Computed values

monoclinic YScAsTe in Cm by WC (remark: doubtful: it includes the strain energy of another functional's geometry) → mixing enthalpy with respect to R-3m Sc2AsTe and R-3m Y2AsTe 11.38 meV atom⁻¹